Relaxed structures from a DFT study of Ge on Hf's site near the interface of monoclinic HfO2(001) on amorphous SiO2

They can include metastable forms and reference structures, such as a clean host or a free molecule. Learned potentials proposed many of the starting structures, and made any amorphous part.

A periodic cell (GeHf49O178Si39), relaxed in HSE06:
267
Lattice="11.4649 0 0 0.1224 11.5557 0 0 0 26.6217" pbc="T T T"
O 0.49 3.991 0.028
O 0.951 6.551 0.009
O 10.474 1.774 0.092
O 7.925 8.85 0.135
O 3.397 11.193 0.066
O 6.126 4.165 0.259
O 2.951 8.152 0.332
O 2.777 2.216 0.496
O 9.619 5.278 0.528
Ge 3.875 6.569 0.491
O 0.714 9.182 0.504
O 7.441 0.231 0.624
O 5.523 7.037 0.585
Hf 5.672 11.39 0.676
Hf 10.012 8.983 0.962
Hf 0.768 2.201 1.207
Hf 7.73 4.505 1.219
Hf 4.705 3.218 1.33
Hf 9.099 0.789 1.412
O 3.634 5.129 1.515
Hf 0.123 5.558 1.567
Hf 2.384 10.033 1.626
Hf 6.801 8.006 1.691
O 1.178 0.285 1.781
O 8.278 2.7 1.791
O 5.809 9.73 1.883
O 10.617 7.337 1.991
O 5.447 1.507 2.33
O 7.707 6.176 2.442
O 10.092 10.694 2.394
O 0.907 3.763 2.52
O 10.794 1.754 2.723
O 8.597 8.664 2.709
O 6.266 4.047 2.789
O 3.212 8.52 2.767
O 3.857 11.039 2.763
O 1.557 6.272 2.882
O 3.527 2.977 3.127
O 10.284 5.107 3.217
O 8.117 0.58 3.282
O 1.14 9.752 3.272
O 5.84 7.595 3.462
Hf 0.187 0.021 3.649
Hf 7.124 2.321 3.666
Hf 2.551 4.698 3.709
Hf 9.488 6.97 3.703
Hf 4.794 9.386 3.765
Hf 3.943 1.138 3.979
Hf 10.834 3.369 4.144
Hf 8.647 10.314 4.098
Hf 6.28 5.709 4.158
Hf 1.76 7.953 4.158
O 1.917 0.852 4.377
O 8.834 3.052 4.499
O 4.286 5.419 4.46
O 6.648 10.047 4.458
O 11.19 7.583 4.575
O 5.828 1.351 5.002
O 1.289 3.697 5.082
O 8.194 5.953 5.101
O 10.518 10.588 5.052
O 3.656 8.265 5.237
O 11.144 1.499 5.336
O 4.351 10.766 5.343
O 6.585 3.805 5.363
O 2.058 6.113 5.432
O 8.929 8.412 5.372
O 3.571 2.121 5.848
O 10.48 4.402 5.948
O 1.345 9.01 5.922
O 8.26 11.332 5.917
O 5.944 6.611 6.038
Hf 1.583 1.764 6.272
Hf 8.463 4.082 6.332
Hf 10.832 8.647 6.34
Hf 6.264 10.984 6.28
Hf 3.921 6.392 6.386
Hf 9.886 0.445 6.707
Hf 5.298 2.78 6.699
Hf 0.75 5.093 6.791
Hf 7.684 7.372 6.782
Hf 3.099 9.68 6.759
O 2.128 11.482 7.032
O 8.954 2.262 7.125
O 4.363 4.559 7.143
O 6.696 9.147 7.1
O 11.303 6.884 7.24
O 6.187 1.077 7.638
O 10.862 10.305 7.644
O 1.631 3.377 7.697
O 8.558 5.678 7.759
O 3.987 7.973 7.802
O 0.087 1.312 7.946
O 4.773 10.537 7.929
O 7.004 3.648 7.979
O 2.436 5.933 8.044
O 9.34 8.215 8.033
O 8.807 0.103 8.512
O 4.248 2.441 8.509
O 1.995 9.326 8.512
O 11.14 4.729 8.614
O 6.653 7.052 8.674
Hf 7.896 1.895 8.89
Hf 5.659 8.825 8.942
Hf 1.072 11.138 8.87
Hf 3.314 4.227 8.966
Hf 10.22 6.535 9.068
Hf 4.689 0.618 9.274
Hf 0.146 2.913 9.367
Hf 7.089 5.224 9.428
Hf 9.369 9.857 9.355
Hf 2.484 7.572 9.46
O 2.694 0.275 9.659
O 7.386 9.548 9.731
O 9.624 2.458 9.86
O 5.086 4.905 9.86
O 0.518 7.116 9.927
O 6.574 0.861 10.24
O 11.247 10.154 10.2
O 2.008 3.2 10.295
O 8.951 5.391 10.389
O 4.422 7.755 10.402
O 0.456 1.011 10.55
O 7.325 3.308 10.521
O 5.13 10.246 10.511
O 2.829 5.618 10.637
O 9.687 7.924 10.736
O 4.306 1.647 11.051
O 2.103 8.841 11.114
O 8.962 10.966 11.136
O 11.242 3.887 11.247
Hf 2.315 1.222 11.518
O 6.711 6.133 11.518
Hf 9.207 3.641 11.578
Hf 4.706 5.935 11.627
Hf 7.056 10.466 11.601
Hf 0.11 8.253 11.719
Hf 6.12 2.212 11.784
Hf 10.751 11.54 11.834
Hf 3.849 9.474 11.899
Hf 1.546 4.604 12.027
O 3.014 11.152 12.334
Hf 8.409 7.043 12.39
O 7.521 8.771 12.382
O 5.005 3.867 12.492
O 1.461 6.876 12.581
O 11.003 9.841 12.712
O 9.627 1.658 12.789
O 2.534 2.9 12.837
O 7.193 0.683 12.869
O 7.605 3.08 13.03
O 4.004 7.709 12.997
O 9.343 4.946 13.088
O 5.448 10.514 13.082
O 0.674 0.648 13.166
O 10.485 7.067 13.178
O 3.285 5.389 13.274
Si 3.988 3.115 13.538
O 4.772 1.606 13.583
Si 8.239 1.714 13.634
O 0.466 4.777 13.649
Si 2.719 6.882 13.592
Si 10.581 5.577 13.941
Si 5.025 0.064 14.227
O 1.598 9.818 14.273
O 8.101 6.936 14.374
Si 0.814 11.273 14.478
O 3.879 3.49 15.061
O 2.32 7.404 15.071
O 10.786 10.996 15.096
O 3.914 11.069 15.067
O 8.192 1.686 15.257
O 6.128 0.259 15.377
O 10.415 5.361 15.543
Si 1.626 8.794 15.54
O 8.973 9.094 15.627
O 1.504 0.403 15.725
Si 8.247 7.637 15.798
O 11.55 8.618 15.965
Si 10.375 9.747 16.054
Si 6.891 1.386 16.228
Si 2.899 11.131 16.303
O 6.001 2.74 16.44
O 6.781 7.801 16.432
Si 4.605 3.58 16.487
O 4.758 5.162 16.75
O 2.467 9.599 16.679
O 9.048 6.854 17.002
Si 10.276 5.814 17.088
O 3.547 2.974 17.534
O 3.417 0.327 17.565
O 0.178 6.527 17.578
O 10.308 10.269 17.565
O 7.223 0.762 17.681
O 4.596 7.7 17.685
Si 6.114 8.287 17.8
Si 4.218 6.137 17.929
O 6.385 9.867 17.867
O 10.044 4.654 18.242
O 2.645 5.992 18.16
Si 3.104 1.69 18.388
O 1.537 1.714 18.739
Si 7.074 11.065 18.703
Si 1.217 6.358 18.794
Si 10.109 10.573 19.122
O 5.027 5.613 19.225
O 6.687 7.66 19.197
O 8.507 10.699 19.38
O 10.783 0.371 19.475
O 1.327 7.716 19.641
O 4.026 1.715 19.697
Si 10.734 4.367 19.716
O 0.671 5.177 19.751
O 5.973 11.351 19.846
Si 0.424 1.462 19.89
O 11.054 2.826 20.037
Si 6.17 6.389 20.046
O 10.776 9.397 20.024
O 7.403 5.41 20.342
O 1.86 10.11 20.486
Si 0.768 8.904 20.551
Si 4.867 0.757 20.677
O 9.812 4.853 20.959
O 1.228 0.985 21.237
O 5.91 1.659 21.503
O 5.456 6.774 21.46
Si 8.342 4.981 21.583
Si 2.248 11.223 21.611
O 3.851 11.531 21.558
O 5.282 4.136 21.95
O 0.669 8.438 22.106
O 7.79 3.55 22.18
Si 6.291 2.946 22.372
Si 5.03 5.631 22.519
O 8.26 6.152 22.723
O 3.501 5.659 22.977
O 1.798 10.59 23.055
Si 0.874 9.291 23.468
O 5.94 5.81 23.845
O 6.037 2.425 23.895
Si 7.346 6.562 24.016
O 10.887 9.729 24.001
O 10.144 0.612 24.31
O 1.63 4.622 24.315
O 7.073 8.123 24.291
O 11.187 2.922 24.401
Si 3.156 5.046 24.435
O 8.342 10.308 24.483
O 3.528 1.314 24.593
O 10.624 5.426 24.734
O 1.534 8.415 24.662
Si 9.866 10.672 24.799
Si 4.777 2.345 24.878
O 4.066 3.79 24.897
Si 0.263 4.303 25.055
Si 11.071 1.55 25.195
O 8.093 5.972 25.333
Si 7.284 9.385 25.303
O 3.445 6.195 25.487
O 1.108 1.021 25.66
O 5.966 10.21 25.696
Si 9.65 6.182 25.773
Si 2.734 0.992 25.979
O 10.052 7.707 25.981
Si 1.452 8.012 26.23
O 5.199 1.805 26.363
O 10.027 10.699 26.414

A periodic cell (GeHf49O178Si39, charge -1, net moment 1 μB), relaxed in HSE06:
267
Lattice="11.4649 0 0 0.1224 11.5557 0 0 0 26.6217" pbc="T T T"
O 0.505 4.038 0.049
O 10.478 1.813 0.097
O 1.004 6.664 0.072
O 7.922 8.863 0.126
O 3.43 11.277 0.069
O 2.927 8.541 0.186
O 6.183 4.092 0.282
O 2.773 2.263 0.502
O 9.628 5.296 0.524
O 0.619 9.251 0.501
O 5.594 6.907 0.625
O 7.427 0.235 0.652
Hf 5.648 11.376 0.7
Ge 3.838 6.613 0.759
Hf 10.019 9.002 0.959
Hf 0.775 2.219 1.217
Hf 7.757 4.494 1.244
Hf 9.101 0.786 1.405
Hf 4.736 3.18 1.367
Hf 0.161 5.599 1.564
Hf 2.396 10.044 1.574
O 3.656 4.904 1.679
Hf 6.816 7.97 1.67
O 1.184 0.308 1.778
O 8.309 2.693 1.818
O 5.814 9.686 1.87
O 10.619 7.348 1.997
O 5.494 1.471 2.369
O 10.098 10.696 2.393
O 0.92 3.765 2.53
O 7.744 6.165 2.479
O 10.808 1.756 2.733
O 3.212 8.528 2.748
O 8.607 8.661 2.719
O 3.898 11.028 2.733
O 6.302 4.034 2.819
O 1.586 6.262 2.895
O 3.541 2.874 3.196
O 10.311 5.111 3.22
O 8.143 0.571 3.298
O 1.141 9.74 3.257
O 5.853 7.573 3.465
Hf 0.206 0.005 3.636
Hf 2.625 4.658 3.649
Hf 7.145 2.303 3.681
Hf 9.498 6.963 3.698
Hf 4.807 9.356 3.739
Hf 3.97 1.078 4.006
Hf 10.866 3.37 4.137
Hf 1.773 7.947 4.137
Hf 8.661 10.3 4.09
Hf 6.306 5.699 4.166
O 1.935 0.799 4.404
O 8.858 3.051 4.511
O 4.318 5.39 4.489
O 6.658 10.043 4.456
O 11.205 7.578 4.577
O 5.857 1.327 5.035
O 1.313 3.666 5.087
O 8.212 5.94 5.122
O 10.53 10.571 5.053
O 3.668 8.244 5.227
O 11.155 1.484 5.34
O 4.363 10.736 5.34
O 6.604 3.786 5.384
O 2.075 6.1 5.438
O 8.94 8.399 5.38
O 3.594 2.071 5.891
O 1.361 9.003 5.92
O 8.275 11.313 5.929
O 10.502 4.398 5.954
O 5.961 6.605 6.049
Hf 1.597 1.753 6.263
Hf 8.487 4.069 6.33
Hf 10.85 8.636 6.33
Hf 6.28 10.973 6.273
Hf 3.931 6.376 6.377
Hf 9.903 0.432 6.697
Hf 5.314 2.763 6.706
Hf 3.11 9.664 6.747
Hf 0.779 5.079 6.77
Hf 7.701 7.36 6.781
O 2.14 11.465 7.045
O 8.971 2.249 7.133
O 6.711 9.134 7.106
O 4.375 4.544 7.154
O 11.317 6.871 7.239
O 10.876 10.296 7.647
O 6.207 1.063 7.657
O 1.651 3.37 7.707
O 8.573 5.669 7.771
O 3.999 7.967 7.801
O 0.103 1.304 7.949
O 4.786 10.53 7.93
O 7.024 3.638 7.991
O 2.451 5.926 8.049
O 9.356 8.205 8.038
O 8.826 0.094 8.519
O 4.275 2.436 8.535
O 2.004 9.312 8.512
O 11.155 4.718 8.617
O 6.665 7.043 8.685
Hf 7.911 1.882 8.889
Hf 5.671 8.815 8.934
Hf 1.087 11.126 8.863
Hf 3.325 4.216 8.963
Hf 10.237 6.522 9.057
Hf 4.706 0.606 9.274
Hf 9.381 9.847 9.347
Hf 0.16 2.905 9.36
Hf 7.103 5.214 9.423
Hf 2.495 7.564 9.45
O 2.709 0.261 9.668
O 7.397 9.543 9.733
O 9.638 2.449 9.87
O 5.098 4.901 9.866
O 0.529 7.113 9.926
O 11.255 10.141 10.203
O 6.587 0.85 10.251
O 2.018 3.187 10.303
O 8.96 5.387 10.399
O 4.428 7.745 10.406
O 0.467 1 10.547
O 7.337 3.299 10.527
O 5.141 10.235 10.512
O 2.835 5.606 10.638
O 9.696 7.916 10.74
O 4.32 1.631 11.064
O 2.11 8.844 11.111
O 8.97 10.961 11.138
O 11.253 3.882 11.252
Hf 2.325 1.214 11.514
O 6.718 6.13 11.526
Hf 9.218 3.638 11.575
Hf 4.714 5.934 11.62
Hf 7.065 10.461 11.597
Hf 0.117 8.257 11.707
Hf 6.131 2.207 11.784
Hf 10.757 11.538 11.824
Hf 3.852 9.472 11.895
Hf 1.555 4.597 12.02
O 3.024 11.15 12.35
Hf 8.417 7.038 12.378
O 7.532 8.767 12.383
O 5.012 3.86 12.492
O 1.463 6.879 12.572
O 11.018 9.845 12.713
O 9.635 1.652 12.799
O 2.54 2.895 12.841
O 7.2 0.679 12.877
O 7.614 3.078 13.036
O 4.002 7.722 13.008
O 9.354 4.946 13.088
O 5.458 10.509 13.086
O 0.681 0.652 13.159
O 10.489 7.074 13.184
O 3.291 5.396 13.269
Si 3.995 3.109 13.534
O 4.776 1.603 13.597
Si 8.245 1.712 13.637
Si 2.717 6.885 13.586
O 0.479 4.783 13.652
Si 10.591 5.582 13.934
Si 5.027 0.057 14.227
O 1.597 9.816 14.271
O 8.078 6.93 14.368
Si 0.812 11.271 14.463
O 3.886 3.51 15.051
O 2.304 7.399 15.068
O 10.78 11.004 15.078
O 3.918 11.059 15.073
O 8.188 1.688 15.263
O 6.127 0.255 15.383
O 10.416 5.37 15.537
Si 1.615 8.791 15.536
O 8.963 9.095 15.597
O 1.5 0.397 15.716
Si 8.227 7.644 15.782
O 11.537 8.631 15.964
Si 10.358 9.756 16.031
Si 6.883 1.389 16.226
Si 2.891 11.122 16.296
O 5.99 2.741 16.441
O 6.77 7.832 16.433
Si 4.595 3.582 16.484
O 2.457 9.593 16.677
O 4.754 5.159 16.772
O 9.024 6.86 16.988
Si 10.257 5.826 17.075
O 3.521 2.967 17.51
O 10.262 10.294 17.534
O 3.397 0.321 17.565
O 0.146 6.551 17.58
O 7.208 0.774 17.685
O 4.571 7.707 17.661
Si 6.083 8.306 17.796
Si 4.191 6.148 17.929
O 6.334 9.89 17.874
O 2.613 6 18.136
O 10.024 4.658 18.219
Si 3.073 1.69 18.371
O 1.502 1.716 18.707
Si 7.041 11.082 18.707
Si 1.192 6.369 18.787
Si 10.076 10.582 19.096
O 4.97 5.651 19.249
O 6.638 7.689 19.202
O 8.476 10.697 19.372
O 10.747 0.379 19.455
O 1.316 7.722 19.638
O 3.983 1.729 19.685
Si 10.706 4.375 19.696
O 0.645 5.183 19.736
Si 0.392 1.469 19.865
O 5.954 11.389 19.857
O 11.025 2.833 20.011
O 10.752 9.397 19.972
Si 6.122 6.424 20.065
O 7.362 5.446 20.33
Si 0.738 8.918 20.53
O 1.829 10.125 20.463
Si 4.83 0.789 20.678
O 9.774 4.86 20.926
O 1.198 0.998 21.208
O 5.85 1.719 21.496
O 5.425 6.812 21.482
O 3.816 11.548 21.546
Si 8.311 5.016 21.565
Si 2.212 11.235 21.596
O 5.214 4.188 21.983
O 0.598 8.47 22.079
O 7.738 3.596 22.16
Si 6.238 2.998 22.379
Si 5.013 5.688 22.574
O 8.273 6.2 22.686
O 1.748 10.606 23.03
O 3.523 5.791 23.121
Si 0.802 9.318 23.449
O 5.989 5.828 23.848
O 6.03 2.455 23.894
Si 7.381 6.6 24.004
O 10.821 9.793 23.965
O 10.131 0.674 24.319
O 7.102 8.158 24.272
O 11.227 2.964 24.41
O 1.694 4.659 24.382
O 8.303 10.374 24.486
O 3.508 1.406 24.582
Si 3.203 5.143 24.583
O 1.426 8.419 24.623
O 10.677 5.468 24.744
Si 9.827 10.736 24.801
Si 4.785 2.396 24.904
O 4.128 3.861 24.953
Si 0.308 4.341 25.074
Si 11.082 1.593 25.204
O 8.134 5.985 25.295
Si 7.276 9.413 25.307
O 1.114 1.048 25.663
O 3.462 6.229 25.691
O 5.948 10.215 25.702
Si 9.673 6.201 25.774
Si 2.746 1.055 25.979
O 10.051 7.729 25.979
Si 1.459 8.134 26.226
O 5.195 1.787 26.362
O 9.986 10.749 26.414

A periodic cell (GeHf49O178Si39, charge -2), relaxed in HSE06:
267
Lattice="11.4649 0 0 0.1224 11.5557 0 0 0 26.6217" pbc="T T T"
O 3.384 11.26 0.041
O 10.457 1.841 0.101
O 0.516 4.043 0.076
O 1.003 6.673 0.097
O 2.896 8.567 0.197
O 7.944 8.967 0.16
O 6.073 3.913 0.261
O 2.753 2.259 0.492
O 9.608 5.319 0.505
O 6.745 6.423 0.461
O 0.589 9.262 0.498
O 7.38 0.215 0.689
Hf 5.611 11.299 0.681
Ge 4.094 6.593 0.836
Hf 9.999 9.032 0.947
Hf 0.751 2.227 1.226
Hf 7.584 4.699 1.158
Hf 9.032 0.868 1.418
Hf 4.657 3.125 1.366
Hf 0.14 5.617 1.575
Hf 2.374 10.041 1.56
O 3.596 4.893 1.697
Hf 6.904 7.881 1.692
O 1.172 0.317 1.782
O 8.244 2.746 1.812
O 5.736 9.556 1.778
O 10.593 7.368 2.013
O 5.468 1.479 2.389
O 10.059 10.727 2.395
O 0.903 3.767 2.543
O 10.79 1.77 2.74
O 7.822 6.122 2.721
O 8.58 8.661 2.716
O 3.925 11.021 2.691
O 6.224 4.103 2.796
O 3.175 8.531 2.755
O 1.582 6.277 2.897
O 3.49 2.847 3.223
O 8.127 0.612 3.319
O 10.368 5.146 3.285
O 1.112 9.74 3.253
O 5.828 7.524 3.44
Hf 0.191 0.005 3.623
Hf 7.141 2.372 3.613
Hf 2.628 4.66 3.632
Hf 9.499 6.962 3.73
Hf 4.809 9.316 3.683
Hf 3.98 1.057 4.001
Hf 10.862 3.378 4.142
Hf 1.762 7.951 4.14
Hf 8.654 10.323 4.068
Hf 6.325 5.683 4.216
O 1.93 0.775 4.41
O 6.648 10.051 4.413
O 8.851 3.086 4.518
O 4.306 5.39 4.508
O 11.217 7.589 4.605
O 5.856 1.339 5.033
O 1.309 3.662 5.103
O 10.521 10.571 5.055
O 8.235 5.946 5.238
O 3.666 8.236 5.224
O 11.146 1.48 5.341
O 4.358 10.722 5.313
O 6.599 3.798 5.383
O 2.057 6.107 5.449
O 8.934 8.41 5.385
O 3.592 2.056 5.901
O 1.361 9.021 5.928
O 8.269 11.305 5.926
O 10.506 4.378 5.993
O 5.954 6.623 6.077
Hf 1.594 1.752 6.247
Hf 6.273 10.981 6.238
Hf 8.491 4.074 6.34
Hf 10.849 8.643 6.327
Hf 3.923 6.376 6.367
Hf 9.897 0.43 6.687
Hf 5.314 2.755 6.69
Hf 3.115 9.667 6.729
Hf 0.781 5.078 6.77
Hf 7.708 7.361 6.802
O 8.967 2.239 7.137
O 6.703 9.142 7.098
O 2.142 11.467 7.052
O 4.369 4.538 7.153
O 11.31 6.872 7.251
O 6.208 1.061 7.654
O 1.651 3.37 7.717
O 10.874 10.303 7.653
O 8.578 5.664 7.831
O 3.996 7.975 7.803
O 4.781 10.54 7.918
O 0.1 1.306 7.95
O 7.023 3.64 7.994
O 9.354 8.21 8.044
O 2.452 5.93 8.054
O 8.823 0.094 8.521
O 4.279 2.434 8.536
O 2.003 9.313 8.511
O 11.162 4.723 8.642
O 6.663 7.05 8.704
Hf 7.909 1.881 8.88
Hf 5.668 8.822 8.916
Hf 1.089 11.127 8.852
Hf 3.325 4.212 8.951
Hf 10.239 6.523 9.058
Hf 4.709 0.605 9.262
Hf 9.381 9.852 9.341
Hf 0.163 2.902 9.355
Hf 7.107 5.215 9.43
Hf 2.495 7.568 9.438
O 2.712 0.258 9.671
O 7.396 9.549 9.727
O 9.636 2.451 9.874
O 5.097 4.902 9.864
O 0.532 7.121 9.93
O 6.586 0.847 10.25
O 11.255 10.14 10.206
O 2.019 3.181 10.307
O 8.956 5.403 10.444
O 4.421 7.745 10.407
O 0.468 0.999 10.547
O 7.338 3.3 10.53
O 5.139 10.234 10.505
O 2.83 5.601 10.635
O 9.696 7.923 10.738
O 4.321 1.628 11.064
O 2.108 8.854 11.11
O 8.968 10.962 11.14
O 11.254 3.873 11.262
Hf 2.328 1.21 11.506
O 6.708 6.128 11.529
Hf 9.221 3.635 11.579
Hf 4.708 5.937 11.607
Hf 7.065 10.454 11.587
Hf 0.118 8.266 11.697
Hf 6.131 2.204 11.776
Hf 10.754 11.539 11.817
Hf 3.848 9.472 11.886
Hf 1.559 4.59 12.009
Hf 8.42 7.026 12.352
O 7.537 8.758 12.37
O 3.027 11.152 12.359
O 5.01 3.853 12.49
O 1.461 6.888 12.569
O 11.017 9.851 12.717
O 9.631 1.644 12.809
O 2.537 2.889 12.84
O 7.193 0.674 12.877
O 7.609 3.074 13.039
O 3.998 7.732 13.011
O 9.363 4.927 13.107
O 5.459 10.497 13.083
O 0.671 0.646 13.163
O 10.486 7.069 13.169
O 3.292 5.399 13.261
Si 3.994 3.099 13.526
O 4.771 1.593 13.599
Si 8.237 1.706 13.637
Si 2.716 6.886 13.577
O 0.495 4.788 13.652
Si 10.605 5.584 13.925
Si 5.019 0.045 14.218
O 8.061 6.917 14.348
O 1.592 9.802 14.266
Si 0.796 11.253 14.455
O 3.884 3.505 15.043
O 2.304 7.386 15.066
O 3.911 11.043 15.067
O 10.769 10.983 15.085
O 8.173 1.682 15.265
O 6.114 0.241 15.383
O 10.444 5.399 15.533
Si 1.61 8.776 15.528
O 8.956 9.063 15.607
O 1.487 0.38 15.709
Si 8.196 7.62 15.764
O 11.532 8.608 15.951
Si 10.351 9.729 16.029
Si 6.869 1.375 16.226
Si 2.879 11.108 16.285
O 6.734 7.835 16.402
O 5.972 2.724 16.453
Si 4.577 3.569 16.481
O 2.445 9.581 16.673
O 4.73 5.147 16.774
O 8.954 6.806 16.975
Si 10.223 5.819 17.068
O 3.492 2.953 17.495
O 10.262 10.263 17.536
O 3.388 0.306 17.553
O 11.52 6.602 17.633
O 4.533 7.7 17.628
O 7.199 0.75 17.681
Si 6.051 8.284 17.775
Si 4.128 6.148 17.901
O 6.315 9.866 17.883
O 2.542 6.014 18.06
O 10.025 4.608 18.169
Si 3.057 1.673 18.359
O 1.487 1.688 18.699
Si 7.03 11.059 18.706
Si 1.15 6.372 18.785
Si 10.07 10.554 19.096
O 6.593 7.636 19.169
O 4.85 5.656 19.253
O 8.467 10.668 19.364
O 10.734 0.355 19.455
O 3.973 1.717 19.666
Si 10.687 4.344 19.658
O 0.626 5.156 19.71
O 1.32 7.697 19.668
Si 0.382 1.444 19.863
O 5.95 11.381 19.857
O 11.014 2.81 19.999
Si 6.056 6.379 20.037
O 10.75 9.373 19.974
O 7.27 5.349 20.233
Si 0.735 8.904 20.547
O 1.825 10.112 20.467
Si 4.825 0.791 20.67
O 9.718 4.844 20.845
O 1.19 0.981 21.204
O 5.841 1.741 21.462
Si 8.253 5.013 21.478
O 5.406 6.787 21.466
O 3.813 11.546 21.536
Si 2.212 11.223 21.601
O 5.18 4.183 22.031
O 0.591 8.467 22.094
O 7.711 3.616 22.151
Si 6.221 2.995 22.392
O 8.205 6.283 22.49
Si 5.019 5.697 22.606
O 1.762 10.592 23.032
O 3.554 5.846 23.203
Si 0.798 9.317 23.467
O 6.038 5.856 23.835
O 6.037 2.385 23.882
Si 7.451 6.609 23.919
O 10.824 9.83 23.954
O 10.123 0.713 24.307
O 7.195 8.148 24.294
O 11.232 3.002 24.425
O 1.779 4.608 24.436
O 8.307 10.407 24.476
O 3.466 1.418 24.551
Si 3.27 5.133 24.649
O 1.408 8.409 24.634
O 10.832 5.546 24.764
Si 9.83 10.772 24.799
Si 4.789 2.348 24.901
O 4.198 3.839 24.917
O 8.322 5.853 25.017
Si 0.368 4.353 25.103
Si 11.066 1.625 25.212
Si 7.311 9.423 25.318
O 1.091 1.061 25.661
Si 9.719 6.2 25.741
O 5.942 10.185 25.66
O 3.541 6.163 25.812
Si 2.73 1.054 25.962
O 10.013 7.744 25.976
Si 1.451 8.14 26.247
O 5.127 1.673 26.342
O 9.995 10.784 26.403
